1. an O vacancy near the interface of amorphous Al2O3 on amorphous InGa3Zn2O8, 2.4 Å into the amorphous InGa3Zn2O8 from interface 1, at a site bonded to 2 Ga + 2 Zn: TASK (remark: one site in one model; shallow levels aren't counted; includes a wider rearrangement of the stack; a lower structure may be missing) stable charge state at the a-InGa3Zn2O8 VBM 2 e, stable charge state at the CBM of amorphous InGa3Zn2O8 0.00 e
2. O vacancy with added H near the amorphous HfO2/amorphous InGa3Zn2O8 interface, 1.0 Å into the amorphous HfO2 from interface 1: TASK (remark: one site in one model; shallow levels aren't counted; the passivant doesn't stay bonded at the defect; includes a wider rearrangement of the stack) stable charge state at the a-InGa3Zn2O8 VBM 3 e, stable charge state at the CBM of amorphous InGa3Zn2O8 1 e